DFT results

| Formula | Symmetry | System | Method | Result |
|---|---|---|---|---|
| Pb₂S₂SeSn₂Te | Pm, no. 6 | +1.2% [100] uniaxial strain | r2SCAN+rVV10 | longest distance from Pb to its first shell of neighbours 3.635 Å; mean transverse strain -0.384 % |
| ZrIrP | F-43m | - | TASK | hole mass (harmonic mean over directions) 0.280 m_e |